formula	space group	method	density of states effective mass for electrons [m₀]	CB effective density of states at 300 K [per cm³]	E_CB2 − E_CB1 [eV]	effective mass of a hole (m*h) [m₀]	density of states effective mass of holes [m₀]	Nv at 300 K [per cm³]
TmPbCsBr₆	P312	r2SCAN+rVV10	2.4	9.5e+19	0.11	6.8	6.5	4.1e+20